We ran r2SCAN on Ga₂Zn₂Mg₂Sr [R3̄m] and found that its mean Sr Bader volume is 20.8 Å³, its mean Mg Bader volume is 7.6 Å³, its mean Zn Bader volume is 23.7 Å³ and its mean Ga Bader volume is 32.5 Å³.
When Ti5TaSn2 [I4/mmm] is calculated with r2SCAN, the L* (CIELAB colour) is 77, the CIELAB red-green coordinate a* is -3, the CIE 1976 b* coordinate is 3 and the C* is 4.
We ran r2SCAN on ZnRh₄Ni₅ [C2/m] and found that its 3d-projected local density of states at the Fermi level per eV per nickel atom is 1.09, its 4d-projected local density of states at the Fermi level per eV per rhodium atom is 0.96 and its 3d-projected local density of states at the Fermi level per eV per zinc atom is 0.025.
We ran HSE06 on C₁₁H₁₀BrF₃N₂O₃S [P1̄] and found that its theoretical lowest direct bandgap is 5.07 eV and its theoretical Eg (with SOC) is 5.04 eV.